Simulation summary

When the band of the Si-O stretch of OH bonded to Si (the lower in wavenumber of 2 such; 2 modes per cell) at the reacting site after the step O-H* + SiMe3(OMe) → O-SiMe2(OMe)* + CH4 on SiO$_2$ (amorphous, surface OH: 4.1 nm⁻²) (1.5 nm² surface cell) is calculated with rev-vdW-DF2 (remark: one small patch, and a learned potential made the glass; the product may have lower forms), the d$_{avg}$ of the bonds involved in the stretching mode is 1.634 Å.